Relaxed structures from a DFT study of these cases:
- P on Si's site with added H near the interface of HfO2/SiO2 on Si(001)
- P on Si's site near the interface of HfO2/SiO2 on Si(001)

They can include metastable forms and reference structures, such as a clean host or a free molecule. Learned potentials proposed many of the starting structures, and made any amorphous part.

A periodic cell (H5Hf33O130PSi121), relaxed in r2SCAN:
290
Lattice="10.8885 0 0 0 10.8885 0 1.0762 -0.3654 37.9438" pbc="T T T"
O 2.818 2.775 0.119
O 8.277 8.161 0.163
Si 9.434 9.303 0.233
Si 4.007 3.89 0.263
Si 1.564 1.769 0.398
Si 1.972 7.078 0.359
Si 4.061 9.425 0.382
Si 7.485 1.834 0.549
Si 7.172 7.008 0.465
Si 9.15 3.618 0.575
Si 0.206 8.181 1.518
Si 2.793 0.09 1.587
Si 5.642 2.818 1.627
Si 8.458 0.057 1.689
Si 3.004 5.5 1.701
Si 5.596 8.235 1.702
Si 0.068 2.805 1.824
Si 8.277 5.426 1.767
Si 4.23 1.422 2.948
Si 1.522 4.202 3.042
Si 9.742 6.838 2.973
Si 1.488 9.575 2.969
Si 6.991 9.617 3.009
Si 6.886 4.155 3.126
Si 4.309 6.854 3.102
Si 9.747 1.341 3.167
Si 5.584 0.071 4.35
Si 2.884 2.782 4.348
Si 8.354 8.212 4.336
Si 8.304 2.756 4.401
Si 0.173 5.533 4.412
Si 2.87 8.237 4.354
Si 0.216 -0.006 4.468
Si 5.61 5.52 4.509
Si 6.931 1.417 5.739
Si 9.678 4.141 5.74
Si 1.524 6.894 5.749
Si 4.233 9.596 5.734
Si 1.558 1.423 5.766
Si 4.206 4.133 5.765
Si 7.01 6.898 5.791
Si 9.683 9.543 5.759
Si 8.305 0.05 7.065
Si 2.898 0.066 7.138
Si 5.587 2.781 7.1
Si 11.038 2.778 7.1
Si 2.864 5.521 7.098
Si 8.351 5.506 7.139
Si 11.04 8.203 7.127
Si 5.601 8.256 7.123
Si 9.649 1.403 8.437
Si 1.493 4.178 8.444
Si 4.26 1.44 8.49
Si 6.939 4.147 8.456
Si 4.226 6.866 8.469
Si 9.705 6.861 8.521
Si 1.5 9.575 8.467
Si 6.969 9.633 8.475
Si 10.976 0.014 9.797
Si 2.875 2.844 9.777
Si 8.29 2.77 9.794
Si 5.587 5.505 9.826
Si 2.863 8.224 9.836
Si 8.299 8.238 9.822
Si 5.637 0.109 9.855
Si 11.072 5.502 9.878
Si 1.496 1.417 11.008
Si 9.659 4.102 11.139
Si 4.282 9.582 11.137
Si 4.208 4.189 11.213
Si 6.948 6.862 11.174
Si 9.617 9.578 11.245
Si 6.954 1.494 11.269
Si 1.531 6.88 11.273
Si 2.888 0.114 12.327
Si 11.031 2.689 12.382
Si 8.322 5.508 12.481
Si 8.234 0.053 12.629
Si 5.533 2.862 12.608
Si 5.588 8.205 12.559
Si 10.997 8.22 12.617
Si 2.951 5.579 12.668
Si 1.471 4.075 13.691
Si 1.638 9.625 13.716
Si 9.833 1.259 13.833
Si 4.153 1.396 13.831
Si 6.733 4.519 13.806
Si 9.654 6.741 13.939
Si 6.735 9.684 13.995
Si 4.284 7.012 14.149
H 7.576 3.123 14.823
Si 2.543 2.543 15.021
Si 0.551 0.192 15.12
Si 10.856 5.117 15.076
P 6.086 6.053 15.22
O 7.595 8.941 15.205
Si 4.921 10.555 15.196
Si 3.19 8.839 15.252
Si 8.913 2.653 15.376
Si 8.069 7.426 15.531
O 1.497 1.434 15.622
O 9.786 4.006 15.705
H 0.74 5.77 16.155
O 3.121 3.305 16.335
O 11.096 10.29 16.517
H 5.35 0.121 16.551
O 5.466 5.635 16.703
O 2.364 8.685 16.696
O 8.569 1.894 16.777
O 8.601 7.458 17.08
Si 1.134 9.393 17.516
O 6.847 3.631 17.664
Si 2.817 3.321 17.92
Si 5.63 4.656 17.998
Si 8.092 2.675 18.114
O 10.263 5.791 18.145
O 11 8.287 18.112
O 1.321 3.949 18.183
Si 9.727 7.302 18.254
O 4.156 4.108 18.448
O 2.854 1.832 18.544
O 9.463 3.376 18.665
O 1.81 10.275 18.701
Si 10.753 4.394 18.794
O 7.407 1.663 19.156
O 6.166 5.491 19.274
Si 2.127 0.763 19.514
O 8.998 7.592 19.698
O 0.692 1.419 19.939
O 6.773 10.078 20.01
O 9.248 0.314 20.336
Si 7.63 0.554 20.304
O 10.948 4.664 20.362
Si 6.479 5.156 20.823
O 2.999 0.524 20.853
Si 10.48 1.065 21.047
O 7.918 4.509 21.141
Si 9.246 7.941 21.264
Hf 6.069 8.794 21.328
O 5.346 4.143 21.429
O 6.444 6.638 21.508
O 10.41 8.934 21.555
O 3.309 5.731 21.662
O 7.252 1.119 21.755
O 10.073 2.397 21.949
Hf 9.798 4.443 21.885
O 4.214 8.204 21.872
O 1.611 7.684 22.125
O 7.913 8.537 22.091
O 2.926 3.106 22.151
Si 3.949 4.339 22.192
O 9.405 6.559 22.154
O 11.103 0.26 22.314
Si 3.072 7.164 22.36
O 5.443 10.257 22.595
Hf 3.208 1.011 22.77
Hf 0.744 9.211 23.102
O 11.355 4.805 23.193
O 2.634 9.933 23.28
Hf 7.624 6.609 23.357
Hf 6.638 0.803 23.6
O 4.964 1.925 23.592
O 1.65 1.792 23.727
O 6.516 4.98 23.83
O 3.888 4.57 23.851
Hf 10.488 1.51 23.964
O 8.912 4.834 23.988
O 3.389 7.184 24.039
O 5.92 7.588 24.046
O 8.466 1.955 24.07
Hf 4.476 9.168 24.134
Hf 1.9 3.801 24.197
O 11.514 7.806 24.644
O 10.677 10.566 24.725
Hf 10.471 6.021 24.754
O 8.763 7.433 24.811
O 6.253 10.105 24.927
Hf 7.549 3.582 25.032
Hf 5.079 5.896 24.992
O 3.756 0.311 25.06
O 11.053 3.034 25.265
O 1.417 5.456 25.499
O 6.619 1.638 25.585
Hf 4.579 2.172 25.727
O 2.76 2.988 25.918
O 5.624 3.984 25.937
Hf 2.193 7.296 26.015
O 3.747 8.75 26.033
O 6.73 6.249 26.331
O 3.798 6.004 26.513
O 8.628 9.755 26.537
O 9.827 5.98 26.627
O 1.482 0.754 26.845
Hf 8.324 7.569 26.802
Hf 10.55 10.402 26.789
Hf 6.844 10.62 26.794
O 8.028 3.741 26.925
O 1.306 9.097 26.867
Hf 3.046 10.453 26.903
O 9.95 1.433 27.042
Hf 0.966 2.692 27.172
O 4.714 0.868 27.363
O 6.522 8.787 27.573
Hf 6.536 4.898 27.902
O 9.997 7.931 28.031
O 1.981 6.892 28.076
O 7.293 1.11 28.221
O 10.418 3.894 28.212
O 2.265 3.773 28.328
Hf 8.904 2.475 28.389
O 4.928 3.653 28.459
Hf 3.405 5.451 28.5
O 8.048 6.157 28.557
Hf 9.981 5.835 28.761
O 5.248 6.368 28.859
O 2.793 9.708 28.866
O 10.646 10.319 28.872
Hf 0.86 8.496 28.978
Hf 5.616 1.867 29.214
O 0.945 1.847 29.345
O 7.32 3.452 29.41
Hf 5.776 8.31 29.399
O 5.424 10.469 29.665
O 3.745 1.497 29.904
O 11.097 6.921 30.116
Hf 2.368 2.956 30.209
O 9.304 1.874 30.285
O 2.919 5.101 30.384
O 7.394 8.193 30.371
Hf 3.618 10.353 30.522
Hf 10.914 0.474 30.588
O 9.548 4.663 30.733
O 4.409 8.459 30.893
O 0.939 9.351 30.885
O 5.859 2.497 31.241
Hf 7.94 3.239 31.399
O 1.954 0.853 31.603
O 1.059 3.68 31.653
Si 7.72 8.39 31.941
Si 10.583 4.501 31.954
O 3.504 3.369 32.075
O 7.072 4.922 32.063
Hf 11.174 7.86 32.137
O 9.18 7.824 32.198
O 9.889 0.077 32.277
O 2.399 7.206 32.259
O 7.472 9.937 32.318
Si 4.837 2.592 32.513
Hf 2.521 5.178 32.462
O 7.814 1.694 32.62
O 11.242 5.807 32.623
O 3.216 9.832 32.7
O 6.502 7.58 32.751
Si 8.415 0.236 32.922
O 4.267 1.109 32.888
O 4.721 5.936 32.939
Si 2.752 0.47 32.993
Hf 4.059 7.947 32.961
O 9.748 3.595 33.052
Si 6.372 5.927 33.083
O 5.441 3.319 33.841
O 11.193 8.728 33.918
O 1.918 0.778 34.306
O 2.432 5.201 34.423
O 8.257 0.068 34.547
O 7.18 5.825 34.495
Si 9.967 3.445 34.715
O 3.41 7.617 34.814
O 11.493 2.888 35.045
O 8.768 2.521 35.239
O 9.246 7.473 35.22
O 3.473 2.544 35.311
O 9.629 4.921 35.267
Si 10.741 8.15 35.347
Si 1.941 1.964 35.425
Si 5.099 2.806 35.367
Si 2.427 6.459 35.438
Si 7.795 1.25 35.548
O 6.181 1.575 35.514
Si 8.475 6.067 35.457
O 11.809 6.993 35.719
O 5.418 3.823 36.601
O 10.786 9.243 36.579
O 1.835 1.286 36.892
O 2.844 5.898 36.906
O 7.845 6.012 36.953
O 8.136 0.801 37.051
H 5.777 9.631 37.111
H 10.712 3.67 37.188
O 4.049 7.926 37.857

A periodic cell (H5Hf33O130PSi121), relaxed in r2SCAN:
290
Lattice="10.8885 0 0 0 10.8885 0 1.0762 -0.3654 37.9438" pbc="T T T"
O 2.881 2.722 0.127
O 8.346 8.104 0.183
Si 4.058 3.85 0.276
Si 9.486 9.264 0.252
Si 1.617 1.728 0.408
Si 2.031 7.044 0.362
Si 4.133 9.379 0.408
Si 7.226 6.966 0.488
Si 7.536 1.793 0.556
Si 9.211 3.572 0.593
Si 0.273 8.145 1.531
Si 2.856 0.045 1.602
Si 5.703 2.778 1.644
Si 8.511 0.015 1.704
Si 3.055 5.458 1.708
Si 5.662 8.189 1.738
Si 0.13 2.76 1.847
Si 8.339 5.379 1.786
Si 4.304 1.37 2.968
Si 9.82 6.787 2.986
Si 1.562 9.525 2.991
Si 7.066 9.565 3.041
Si 1.594 4.151 3.064
Si 4.372 6.795 3.121
Si 9.814 1.288 3.186
Si 6.96 4.098 3.151
Si 5.664 0.021 4.38
Si 2.963 2.731 4.37
Si 8.382 2.701 4.436
Si 0.249 5.484 4.435
Si 2.946 8.184 4.381
Si 8.441 8.157 4.361
Si 5.676 5.46 4.529
Si 0.29 10.831 4.487
Si 1.642 1.364 5.784
Si 7.017 1.357 5.781
Si 4.289 4.068 5.802
Si 9.772 4.084 5.773
Si 1.606 6.837 5.779
Si 7.095 6.827 5.797
Si 4.322 9.534 5.763
Si 9.769 9.49 5.79
Si 8.403 -0.006 7.113
Si 0.256 2.722 7.134
Si 5.67 2.713 7.146
Si 2.954 5.465 7.133
Si 5.712 8.19 7.136
Si 2.988 0.013 7.16
Si 8.42 5.432 7.16
Si 0.239 8.15 7.158
Si 4.346 1.366 8.543
Si 9.761 1.352 8.482
Si 1.611 4.105 8.495
Si 7.042 4.053 8.509
Si 4.359 6.792 8.485
Si 9.765 6.802 8.524
Si 1.607 9.519 8.493
Si 7.062 9.562 8.513
Si 11.105 -0.026 9.838
Si 3.011 8.171 9.826
Si 5.735 0.031 9.908
Si 8.373 2.66 9.877
Si 3.009 2.788 9.863
Si 5.696 5.417 9.873
Si 11.112 5.425 9.859
Si 8.406 8.19 9.872
Si 1.616 1.371 11.089
Si 1.626 6.809 11.143
Si 9.718 4.054 11.187
Si 7.046 6.807 11.207
Si 4.384 9.515 11.211
Si 4.418 4.057 11.323
Si 9.745 9.54 11.278
Si 7.038 1.366 11.376
Si 3.058 0.116 12.429
Si 11.079 2.626 12.439
Si 2.952 5.468 12.527
Si 8.472 5.525 12.546
Si 11.234 8.204 12.518
Si 5.703 8.123 12.633
Si 8.332 -0.106 12.754
Si 5.874 2.866 12.832
Si 1.594 3.977 13.706
Si 1.708 9.652 13.73
Si 9.739 1.362 13.939
Si 9.95 6.824 13.868
Si 4.408 1.321 13.956
Si 4.146 6.927 13.984
Si 7.019 9.306 14.213
Si 7.257 4.679 14.387
H 4.282 4.233 14.978
Si 2.67 2.436 15.08
Si 11.072 5.158 15.089
Si 0.524 0.193 15.152
P 5.185 5.281 15.174
Si 8.774 3.07 15.255
Si 3.262 8.796 15.258
Si 5.148 10.347 15.267
O 7.562 6.109 15.431
Si 8.331 7.561 15.382
O 1.588 1.341 15.626
O 10.018 4.05 15.752
H 0.98 5.808 16.158
O 3.037 3.264 16.443
O 8.212 2.219 16.543
O 11.14 10.242 16.54
H 5.42 -0.137 16.678
O 5.064 5.608 16.744
O 2.441 8.662 16.703
O 8.795 7.93 16.93
Si 1.215 9.372 17.531
O 6.462 3.65 17.764
Si 7.822 2.774 18.011
Si 2.584 3.355 17.989
O 10.065 5.889 17.994
O 1.063 3.94 18.12
Si 5.296 4.712 18.108
Si 9.731 7.46 18.179
O 11.136 8.263 18.199
O 2.706 1.893 18.638
O 9.188 3.491 18.552
O 3.824 4.235 18.611
Si 10.499 4.479 18.669
O 1.887 10.273 18.698
O 7.316 1.615 18.998
O 5.933 5.608 19.286
Si 2.035 0.755 19.554
O 8.952 7.712 19.613
O 11.437 1.316 19.913
O 6.62 10.128 19.978
Si 7.475 0.611 20.248
O 10.722 4.753 20.238
O 9.08 0.337 20.372
Si 6.362 5.223 20.809
O 2.888 0.547 20.905
Si 10.339 1.07 21.048
O 7.804 4.566 21.076
Si 9.17 8.004 21.2
Hf 5.972 8.844 21.309
O 5.258 4.185 21.424
O 6.351 6.696 21.506
O 10.35 8.966 21.53
O 7.054 1.239 21.667
O 3.228 5.777 21.657
Hf 9.692 4.49 21.832
O 9.99 2.447 21.904
O 4.124 8.256 21.881
O 7.835 8.602 22.032
O 9.297 6.608 22.08
O 1.525 7.715 22.139
O 2.838 3.153 22.166
Si 3.865 4.385 22.19
O 10.949 0.288 22.334
Si 2.989 7.206 22.363
O 5.356 10.308 22.581
Hf 3.129 1.045 22.805
O 11.268 4.835 23.146
Hf 11.541 9.248 23.104
Hf 7.557 6.665 23.329
O 2.54 9.968 23.299
Hf 6.553 0.87 23.552
O 4.884 1.986 23.596
O 1.551 1.824 23.712
O 3.812 4.624 23.845
O 6.446 5.034 23.809
O 8.834 4.887 23.949
Hf 10.399 1.553 23.96
O 8.378 2.005 24.014
O 3.32 7.227 24.039
O 5.855 7.639 24.04
Hf 4.408 9.21 24.124
Hf 1.818 3.84 24.168
O 11.434 7.845 24.645
Hf 10.404 6.051 24.732
O 10.608 10.615 24.734
O 8.704 7.474 24.786
O 6.193 10.162 24.895
O 3.69 0.355 25.047
Hf 7.476 3.631 25.011
Hf 5.016 5.943 24.979
O 10.978 3.088 25.256
O 1.356 5.496 25.462
O 6.558 1.687 25.558
Hf 4.521 2.216 25.731
O 2.692 3.022 25.889
O 5.562 4.03 25.92
Hf 2.13 7.332 26
O 3.692 8.787 26.025
O 6.679 6.282 26.319
O 3.735 6.041 26.501
O 8.577 9.785 26.524
O 9.767 6.011 26.607
Hf 6.789 -0.234 26.763
O 1.433 0.788 26.844
Hf 8.274 7.601 26.784
Hf 10.496 10.433 26.787
O 7.973 3.77 26.903
O 1.255 9.131 26.862
Hf 2.994 10.485 26.9
O 9.903 1.467 27.029
Hf 0.916 2.728 27.154
O 4.67 0.89 27.349
O 6.473 8.821 27.555
Hf 6.489 4.927 27.891
O 9.949 7.958 28.02
O 1.92 6.915 28.063
O 7.247 1.142 28.193
O 10.369 3.926 28.198
O 2.224 3.801 28.311
Hf 8.855 2.507 28.375
O 4.889 3.666 28.44
Hf 3.353 5.487 28.486
O 8 6.184 28.547
Hf 9.933 5.867 28.749
O 5.202 6.395 28.843
O 2.751 9.731 28.859
O 10.601 10.346 28.871
Hf 11.701 8.524 28.973
Hf 5.581 1.887 29.206
O 0.91 1.88 29.344
O 7.282 3.484 29.403
Hf 5.748 8.334 29.389
O 5.39 10.49 29.655
O 3.711 1.514 29.894
O 11.051 6.947 30.108
Hf 2.343 2.981 30.196
O 9.263 1.892 30.267
O 2.89 5.121 30.373
O 7.364 8.211 30.369
Hf 3.585 10.369 30.516
Hf 10.885 0.502 30.581
O 9.525 4.674 30.739
O 4.384 8.477 30.883
O 0.91 9.371 30.88
O 5.839 2.509 31.235
Hf 7.916 3.254 31.394
O 1.929 0.866 31.602
O 1.044 3.697 31.65
Si 7.699 8.414 31.937
Si 10.566 4.512 31.956
O 3.494 3.391 32.065
O 7.062 4.937 32.075
Hf 11.154 7.877 32.137
O 9.161 7.855 32.196
O 9.869 0.101 32.271
O 2.384 7.219 32.254
O 7.449 9.962 32.307
Si 4.82 2.605 32.511
Hf 2.504 5.192 32.458
O 7.798 1.716 32.625
O 11.225 5.824 32.617
O 3.195 9.844 32.692
O 6.491 7.599 32.758
Si 8.397 0.255 32.918
O 4.246 1.122 32.878
O 4.715 5.952 32.943
Si 2.732 0.482 32.99
Hf 4.044 7.96 32.957
O 9.752 3.598 33.062
Si 6.366 5.946 33.095
O 5.435 3.316 33.843
O 11.189 8.723 33.927
O 1.916 0.782 34.314
O 2.429 5.205 34.417
O 8.256 0.071 34.541
O 7.179 5.843 34.506
Si 9.977 3.443 34.724
O 3.404 7.624 34.812
O 11.503 2.886 35.064
O 9.251 7.471 35.237
O 3.483 2.543 35.323
O 8.782 2.514 35.252
O 9.633 4.918 35.275
Si 1.952 1.96 35.442
Si 5.111 2.798 35.373
Si 2.435 6.457 35.439
Si 10.749 8.141 35.359
O 6.195 1.569 35.519
Si 8.48 6.064 35.471
Si 7.809 1.244 35.558
O 11.815 6.981 35.726
O 5.445 3.807 36.612
O 10.81 9.226 36.597
O 1.869 1.27 36.906
O 2.872 5.89 36.899
O 7.867 5.994 36.973
O 8.163 0.782 37.055
H 5.862 9.585 37.143
H 10.772 3.631 37.208
O 4.132 7.876 37.869

A periodic cell (H5Hf33O130PSi121), relaxed in r2SCAN:
290
Lattice="10.8885 0 0 0 10.8885 0 1.0762 -0.3654 37.9438" pbc="T T T"
O 2.866 2.716 0.128
O 8.329 8.099 0.185
Si 4.043 3.844 0.276
Si 9.471 9.257 0.254
Si 1.601 1.723 0.405
Si 2.013 7.036 0.361
Si 4.114 9.372 0.404
Si 7.209 6.959 0.486
Si 7.521 1.787 0.553
Si 9.192 3.567 0.591
Si 0.253 8.135 1.531
Si 2.836 0.037 1.598
Si 5.685 2.767 1.641
Si 8.493 0.008 1.702
Si 3.037 5.451 1.708
Si 5.642 8.182 1.733
Si 0.111 2.753 1.842
Si 8.317 5.371 1.785
Si 4.283 1.361 2.961
Si 9.796 6.779 2.985
Si 1.543 9.517 2.988
Si 7.045 9.559 3.035
Si 1.571 4.145 3.058
Si 6.938 4.087 3.15
Si 4.353 6.788 3.119
Si 9.795 1.282 3.183
Si 5.641 0.011 4.374
Si 2.94 2.722 4.359
Si 8.361 2.69 4.434
Si 0.225 5.475 4.431
Si 2.924 8.173 4.379
Si 8.415 8.15 4.357
Si 5.655 5.449 4.526
Si 0.27 10.823 4.483
Si 6.994 1.344 5.775
Si 1.624 1.36 5.778
Si 4.26 4.058 5.792
Si 9.746 4.075 5.771
Si 1.58 6.827 5.776
Si 7.07 6.819 5.796
Si 4.299 9.525 5.758
Si 9.747 9.481 5.782
Si 8.378 -0.024 7.106
Si 0.232 2.713 7.126
Si 5.645 2.707 7.131
Si 2.918 5.446 7.127
Si 5.676 8.17 7.134
Si 2.968 0.005 7.152
Si 8.403 5.433 7.159
Si 0.216 8.144 7.154
Si 9.739 1.34 8.466
Si 4.333 1.356 8.529
Si 1.573 4.096 8.5
Si 7.006 4.06 8.488
Si 4.306 6.778 8.481
Si 9.757 6.793 8.534
Si 1.582 9.517 8.485
Si 7.046 9.526 8.502
Si 11.076 -0.037 9.83
Si 8.361 2.682 9.831
Si 2.97 2.76 9.844
Si 2.958 8.156 9.828
Si 5.721 0.001 9.876
Si 5.652 5.413 9.861
Si 11.108 5.436 9.891
Si 8.386 8.16 9.885
Si 1.582 1.353 11.087
Si 9.684 4.059 11.181
Si 1.601 6.824 11.218
Si 6.998 6.786 11.216
Si 4.361 9.493 11.172
Si 7.067 1.341 11.291
Si 4.329 4.076 11.289
Si 9.728 9.522 11.277
Si 3 0.032 12.39
Si 11.065 2.653 12.416
Si 8.346 5.44 12.581
Si 2.957 5.489 12.601
Si 5.692 8.151 12.626
Si 11.128 8.169 12.602
Si 8.371 -0.051 12.721
Si 5.686 2.678 12.665
Si 1.52 4.034 13.689
Si 1.704 9.595 13.771
Si 4.318 1.234 13.908
Si 9.844 1.327 13.94
Si 9.743 6.783 13.941
Si 7.023 4.069 14.033
Si 4.248 6.885 14.044
Si 7.007 9.448 14.15
H 4.106 3.848 14.528
Si 2.905 2.735 14.99
Si 10.96 5.162 15.081
Si 0.727 0.317 15.166
Si 8.77 2.947 15.224
P 5.814 5.686 15.258
Si 3.306 8.755 15.269
Si 5.124 10.366 15.253
Si 8.203 7.789 15.426
O 1.758 1.509 15.494
O 9.858 4.083 15.718
O 6.986 6.668 15.714
H 0.863 5.802 16.155
O 8.223 2.16 16.549
O 3.049 3.376 16.489
H 5.42 -0.073 16.645
O 11.312 10.397 16.575
O 5.114 5.425 16.657
O 2.495 8.656 16.724
O 8.809 8.039 16.939
Si 1.297 9.421 17.544
O 6.472 3.572 17.787
Si 7.855 2.742 18.014
Si 2.58 3.401 18.003
O 10.047 5.948 17.992
O 1.057 3.994 18.139
Si 5.314 4.648 18.099
Si 9.753 7.531 18.177
O 11.154 8.336 18.166
O 9.197 3.523 18.523
O 2.699 1.934 18.652
O 3.836 4.264 18.653
Si 10.49 4.532 18.669
O 1.988 10.266 18.742
O 7.391 1.582 19.014
O 5.984 5.574 19.246
Si 2.073 0.774 19.566
O 8.981 7.77 19.615
O 11.452 1.285 19.91
O 6.637 10.119 19.989
O 10.697 4.8 20.238
Si 7.507 0.589 20.271
O 9.106 0.299 20.418
Si 6.374 5.221 20.788
O 2.925 0.586 20.921
Si 10.368 1.058 21.059
O 7.809 4.56 21.088
Si 9.18 8.019 21.211
Hf 5.977 8.842 21.319
O 5.26 4.197 21.413
O 6.359 6.698 21.479
O 10.355 8.977 21.568
O 7.072 1.233 21.677
O 3.23 5.787 21.661
Hf 9.696 4.489 21.84
O 10.013 2.445 21.899
O 4.127 8.263 21.884
O 7.84 8.603 22.044
O 9.3 6.611 22.07
O 2.844 3.165 22.177
Si 3.873 4.397 22.189
O 1.529 7.723 22.153
O 10.994 0.299 22.35
Si 2.994 7.213 22.371
O 5.365 10.314 22.59
Hf 3.144 1.058 22.822
O 11.277 4.84 23.15
Hf 0.668 9.257 23.125
Hf 7.565 6.667 23.32
O 2.557 9.976 23.31
Hf 6.563 0.873 23.561
O 4.899 1.997 23.606
O 1.566 1.837 23.732
O 3.826 4.637 23.846
O 6.455 5.04 23.81
O 8.843 4.892 23.947
Hf 10.414 1.563 23.966
O 8.391 2.014 24.015
O 3.328 7.235 24.046
O 5.863 7.644 24.027
Hf 4.417 9.217 24.13
Hf 1.833 3.852 24.173
Hf 10.413 6.055 24.736
O 11.441 7.851 24.661
O 10.615 10.624 24.741
O 8.708 7.472 24.784
O 6.204 10.165 24.903
Hf 7.487 3.637 25.011
Hf 5.026 5.951 24.98
O 3.704 0.365 25.058
O 10.985 3.1 25.262
O 1.365 5.504 25.468
O 6.572 1.691 25.566
Hf 4.534 2.225 25.744
O 2.704 3.032 25.895
O 5.574 4.039 25.921
Hf 2.14 7.339 26.008
O 3.703 8.794 26.033
O 6.685 6.291 26.321
O 3.745 6.045 26.504
O 8.586 9.787 26.527
O 9.772 6.013 26.608
Hf 6.8 -0.231 26.77
O 1.442 0.795 26.848
Hf 8.282 7.604 26.783
Hf 10.505 10.438 26.792
O 7.982 3.776 26.904
O 1.265 9.138 26.869
Hf 3.004 10.492 26.908
O 9.911 1.472 27.033
Hf 0.923 2.733 27.156
O 4.681 0.893 27.358
O 6.482 8.824 27.56
Hf 6.495 4.93 27.889
O 9.958 7.96 28.022
O 1.931 6.921 28.069
O 7.257 1.145 28.2
O 10.376 3.932 28.202
O 2.23 3.805 28.316
Hf 8.862 2.513 28.379
O 4.895 3.665 28.433
Hf 3.36 5.488 28.487
O 8.006 6.189 28.547
Hf 9.938 5.871 28.752
O 5.208 6.395 28.846
O 2.756 9.737 28.866
O 10.605 10.35 28.875
Hf 11.707 8.527 28.978
Hf 5.588 1.89 29.209
O 0.912 1.882 29.346
O 7.285 3.487 29.404
Hf 5.753 8.335 29.391
O 5.398 10.493 29.66
O 3.717 1.518 29.896
O 11.056 6.949 30.112
Hf 2.346 2.982 30.198
O 9.267 1.897 30.272
O 2.898 5.122 30.376
O 7.366 8.207 30.371
Hf 3.594 10.373 30.52
Hf 10.888 0.505 30.585
O 9.524 4.68 30.74
O 4.389 8.479 30.887
O 0.908 9.374 30.885
O 5.839 2.515 31.237
Hf 7.916 3.257 31.395
O 1.932 0.869 31.602
O 1.043 3.701 31.648
Si 7.698 8.413 31.939
Si 10.565 4.515 31.957
O 3.49 3.39 32.069
O 7.061 4.94 32.075
Hf 11.152 7.879 32.139
O 9.16 7.854 32.201
O 9.868 0.103 32.273
O 2.382 7.222 32.255
O 7.448 9.963 32.304
Si 4.819 2.607 32.512
Hf 2.502 5.195 32.456
O 7.795 1.717 32.625
O 11.223 5.825 32.621
O 3.196 9.845 32.696
O 6.489 7.601 32.761
Si 8.395 0.256 32.916
O 4.247 1.123 32.878
O 4.712 5.953 32.941
Si 2.732 0.483 32.99
Hf 4.042 7.961 32.958
O 9.749 3.599 33.06
Si 6.362 5.947 33.093
O 5.431 3.319 33.846
O 11.184 8.725 33.93
O 1.912 0.782 34.312
O 2.426 5.202 34.416
O 8.25 0.069 34.538
O 7.173 5.841 34.506
Si 9.971 3.442 34.722
O 3.401 7.621 34.814
O 11.497 2.886 35.063
O 8.776 2.513 35.25
O 9.245 7.468 35.238
O 3.476 2.542 35.324
O 9.627 4.916 35.275
Si 1.945 1.959 35.439
Si 5.104 2.797 35.373
Si 2.429 6.454 35.438
Si 10.743 8.138 35.36
O 6.188 1.569 35.517
Si 8.473 6.061 35.469
Si 7.801 1.243 35.554
O 11.81 6.979 35.725
O 5.435 3.803 36.615
O 10.8 9.221 36.601
O 1.856 1.267 36.902
O 2.86 5.881 36.899
O 7.856 5.989 36.97
O 8.153 0.777 37.051
H 5.843 9.578 37.138
H 10.753 3.629 37.206
O 4.11 7.871 37.868
